Computed values

With PBEsol ΔSCF on r2SCAN+rVV10 geometries, we obtain for a surface Al atom (bonded to 6 Ru and 2 Al, and to Ta of the adsorbate; 0.3 Å below the adsorbate-free surface's top heavy atom) beside intact adsorbed TaCl5 on bare RuAl(110) (coverage 1.00 per nm²) (remark: its lab check passed, but had no case like this; its calibration, in a metal, may not carry over; at best metastable, as a reacted form is lower) a core-level Al 2p3/2 binding energy (from the Fermi level, calibrated to one measured line) of 71.41 eV.

With r2SCAN ΔSCF on r2SCAN+rVV10 geometries, we obtain for a surface Al atom (bonded to 6 Ni and 2 Al, and to F of the adsorbate; 0.3 Å above the adsorbate-free surface's top heavy atom) beside reacted hexafluorobutadiene (split into 2 × F (on Al) and C4F4 (on Al and Ni)) on bare, unpassivated (110) NiAl (θ = 1.08 nm⁻²) (remark: its lab check passed, but had no case like this; its calibration, in a metal, may not carry over; other products may be lower) a core-level Al 2p3/2 binding energy (from the Fermi level, calibrated to one measured line) of 72.60 eV.